DFT results

compound & space group & case & theory & remark & result \\
\hline
hexagonal Mo$_3$Te$_3$Tl & P6$_3$/m & DFT-r2SCAN optimised crystal structure & LAK + Boltzmann transport with a constant mean free path & the same calculation in r2SCAN missed its lab check; without dispersion, so weakly bound layers or chains may lie too far apart; its Fermi surface is small, so slight doping could change this greatly; so anisotropic that a polycrystal's value can lie far from the mean; numerically unsure, as it hardly conducts in one direction & n$_H$(295 K) from the magnitude of the mean Hall coefficient 0.0119 ×10²² cm⁻³ \\
Ag5Pb2O6 & P-31m & r2SCAN structure & r2SCAN + Boltzmann transport with a constant mean free path & this method missed its lab check & n$_H$(295 K) from the magnitude of the mean Hall coefficient 0.695 ×10²² cm⁻³; μ$_{Hall}$/ℓ (T = 295 K, MFP ℓ in nm) 1.80 cm2/V·s \\
shandite-type Pd$_3$S$_2$Tl$_2$ & - & DFT-r2SCAN optimised crystal structure & LAK + Boltzmann transport with a constant mean free path & the same calculation in r2SCAN missed its lab check & n$_H$(295 K) from the magnitude of the mean Hall coefficient 1.27 ×10²² cm⁻³; μ$_{Hall}$/ℓ (T = 295 K, MFP ℓ in nm) 2.02 cm2/V·s \\
hexagonal AlCuY & P-62m & DFT-r2SCAN optimised crystal structure & LAK + Boltzmann transport with a constant mean free path & the same calculation in r2SCAN missed its lab check & n$_H$(295 K) from the magnitude of the mean Hall coefficient 4.53 ×10²² cm⁻³; μ$_{Hall}$/ℓ (T = 295 K, MFP ℓ in nm) 0.934 cm2/V·s \\
cubic Hg$_4$Pt & Im-3m & DFT-r2SCAN optimised crystal structure & PBEsol + Boltzmann transport with a constant mean free path & the same calculation in r2SCAN missed its lab check & n$_H$(295 K) from the magnitude of the mean Hall coefficient 0.416 ×10²² cm⁻³; μ$_{Hall}$/ℓ (T = 295 K, MFP ℓ in nm) 4.61 cm2/V·s \\
orthorhombic Ga$_3$PdSr & Cmcm & r²SCAN meta-GGA geometry, axes labelled b, a, c from longest to shortest & HSE06 + Boltzmann transport with a constant mean free path & the same calculation in r2SCAN missed its lab check & n$_H$(295 K) from the magnitude of the mean Hall coefficient 3.38 ×10²² cm⁻³; μ$_{Hall}$/ℓ (T = 295 K, MFP ℓ in nm) 0.828 cm2/V·s \\
monoclinic B$_2$CI$_5$La$_4$ & C2/m & structure optimized with r2SCAN, axes chosen so that a > c > b & r2SCAN+SOC + Boltzmann transport with a constant mean free path & the same calculation in r2SCAN missed its lab check; without dispersion, so weakly bound layers or chains may lie too far apart; so anisotropic that a polycrystal's value can lie far from the mean; numerically unsure, as it hardly conducts in one direction & n$_H$(295 K) from the magnitude of the mean Hall coefficient 0.0218 ×10²² cm⁻³ \\
hexagonal Au$_4$In$_6$K & P-6m2 & DFT-r2SCAN optimised crystal structure & LAK + Boltzmann transport with a constant mean free path & the same calculation in r2SCAN missed its lab check & n$_H$(295 K) from the magnitude of the mean Hall coefficient 1.93 ×10²² cm⁻³; μ$_{Hall}$/ℓ (T = 295 K, MFP ℓ in nm) 1.78 cm2/V·s \\
tetragonal Ga$_6$LaPd & P4/mmm & DFT-r2SCAN optimised crystal structure & r2SCAN + Boltzmann transport with a constant mean free path & this method missed its lab check; so anisotropic that a polycrystal's value can lie far from the mean & n$_H$(295 K) from the magnitude of the mean Hall coefficient 0.956 ×10²² cm⁻³; μ$_{Hall}$/ℓ (T = 295 K, MFP ℓ in nm) 3.74 cm2/V·s \\
A15 Mo$_3$Pt & - & DFT-r2SCAN optimised crystal structure & LAK + Boltzmann transport with a constant mean free path & the same calculation in r2SCAN missed its lab check; the lattice has imaginary phonons at 295 K in one or more functionals & n$_H$(295 K) from the magnitude of the mean Hall coefficient 18.2 ×10²² cm⁻³; μ$_{Hall}$/ℓ (T = 295 K, MFP ℓ in nm) 0.354 cm2/V·s \\
NaCl-type AsSn & - & DFT-r2SCAN optimised crystal structure & r2SCAN+SOC + Boltzmann transport with a constant mean free path & the same calculation in r2SCAN missed its lab check & n$_H$(295 K) from the magnitude of the mean Hall coefficient 2.42 ×10²² cm⁻³; μ$_{Hall}$/ℓ (T = 295 K, MFP ℓ in nm) 2.68 cm2/V·s \\
hexagonal Pb$_3$SnZr$_5$ & P6$_3$/mcm & DFT-r2SCAN optimised crystal structure & HSE06 + Boltzmann transport with a constant mean free path & the same calculation in r2SCAN missed its lab check; so anisotropic that a polycrystal's value can lie far from the mean & n$_H$(295 K) from the magnitude of the mean Hall coefficient 4.65 ×10²² cm⁻³; μ$_{Hall}$/ℓ (T = 295 K, MFP ℓ in nm) 0.570 cm2/V·s \\
NiAs-type NbS & - & DFT-r2SCAN optimised crystal structure & r2SCAN + Boltzmann transport with a constant mean free path & this method missed its lab check; the lattice has imaginary phonons at 295 K in one or more functionals & n$_H$(295 K) from the magnitude of the mean Hall coefficient 4.53 ×10²² cm⁻³; μ$_{Hall}$/ℓ (T = 295 K, MFP ℓ in nm) 1.74 cm2/V·s \\
monoclinic Ca$_4$Pd$_4$Si$_3$ & C2/c & structure optimized with r2SCAN, axes chosen so that a > c > b & LAK + Boltzmann transport with a constant mean free path & the same calculation in r2SCAN missed its lab check & n$_H$(295 K) from the magnitude of the mean Hall coefficient 2.62 ×10²² cm⁻³; μ$_{Hall}$/ℓ (T = 295 K, MFP ℓ in nm) 0.823 cm2/V·s \\
Bi2Ta3S6 & P63/mcm & r2SCAN structure & LAK + Boltzmann transport with a constant mean free path & the same calculation in r2SCAN missed its lab check & n$_H$(295 K) from the magnitude of the mean Hall coefficient 0.411 ×10²² cm⁻³; μ$_{Hall}$/ℓ (T = 295 K, MFP ℓ in nm) 4.34 cm2/V·s \\
ZrPtAl & P-62m & r2SCAN structure & r2SCAN+SOC + Boltzmann transport with a constant mean free path & the same calculation in r2SCAN missed its lab check; so anisotropic that a polycrystal's value can lie far from the mean & n$_H$(295 K) from the magnitude of the mean Hall coefficient 0.905 ×10²² cm⁻³; μ$_{Hall}$/ℓ (T = 295 K, MFP ℓ in nm) 3.67 cm2/V·s \\
CoZn13 & C2/m & r2SCAN structure, axes c < b < a & HSE06 + Boltzmann transport with a constant mean free path & the same calculation in r2SCAN missed its lab check & n$_H$(295 K) from the magnitude of the mean Hall coefficient 2.53 ×10²² cm⁻³; μ$_{Hall}$/ℓ (T = 295 K, MFP ℓ in nm) 1.32 cm2/V·s \\
cubic Cu$_2$ZnZr & Fm-3m & DFT-r2SCAN optimised crystal structure & LAK + Boltzmann transport with a constant mean free path & the same calculation in r2SCAN missed its lab check & n$_H$(295 K) from the magnitude of the mean Hall coefficient 1.74 ×10²² cm⁻³; μ$_{Hall}$/ℓ (T = 295 K, MFP ℓ in nm) 2.33 cm2/V·s \\
orthorhombic B$_6$Rh$_8$Sr$_3$ & Fmmm & r²SCAN geometry, a < b < c setting & LAK + Boltzmann transport with a constant mean free path & the same calculation in r2SCAN missed its lab check & n$_H$(295 K) from the magnitude of the mean Hall coefficient 1.48 ×10²² cm⁻³; μ$_{Hall}$/ℓ (T = 295 K, MFP ℓ in nm) 1.84 cm2/V·s \\
orthorhombic LuPd$_2$Si & Pnma & crystal structure from r²SCAN, lattice constants ordered c < b < a & HSE06 + Boltzmann transport with a constant mean free path & the same calculation in r2SCAN missed its lab check; so anisotropic that a polycrystal's value can lie far from the mean & n$_H$(295 K) from the magnitude of the mean Hall coefficient 1.24 ×10²² cm⁻³; μ$_{Hall}$/ℓ (T = 295 K, MFP ℓ in nm) 1.65 cm2/V·s \\
hexagonal Ca$_5$Pb$_3$ & P6$_3$/mcm & DFT-r2SCAN optimised crystal structure & PBEsol + Boltzmann transport with a constant mean free path & the same calculation in r2SCAN missed its lab check; so anisotropic that a polycrystal's value can lie far from the mean & n$_H$(295 K) from the magnitude of the mean Hall coefficient 0.676 ×10²² cm⁻³; μ$_{Hall}$/ℓ (T = 295 K, MFP ℓ in nm) 2.65 cm2/V·s \\
cubic GaLa$_3$ & Pm-3m & DFT-r2SCAN optimised crystal structure & LAK + Boltzmann transport with a constant mean free path & the same calculation in r2SCAN missed its lab check; the lattice has imaginary phonons at 295 K in one or more functionals & n$_H$(295 K) from the magnitude of the mean Hall coefficient 4.19 ×10²² cm⁻³; μ$_{Hall}$/ℓ (T = 295 K, MFP ℓ in nm) 1.31 cm2/V·s \\
NiAs-type IrSb & - & DFT-r2SCAN optimised crystal structure & HSE06 + Boltzmann transport with a constant mean free path & the same calculation in r2SCAN missed its lab check; the lattice has imaginary phonons at 295 K in one or more functionals & n$_H$(295 K) from the magnitude of the mean Hall coefficient 27.1 ×10²² cm⁻³; μ$_{Hall}$/ℓ (T = 295 K, MFP ℓ in nm) 0.226 cm2/V·s \\
tetragonal Ca$_2$Na$_2$O$_{10}$Ta$_3$ & I4/mmm & DFT-r2SCAN optimised crystal structure & PBEsol + Boltzmann transport with a constant mean free path & the same calculation in r2SCAN missed its lab check; the mean Hall coefficient's sign depends on the scattering that is assumed; may not be converged; so anisotropic that a polycrystal's value can lie far from the mean; numerically unsure, as it hardly conducts in one direction & n$_H$(295 K) from the magnitude of the mean Hall coefficient 0.214 ×10²² cm⁻³ \\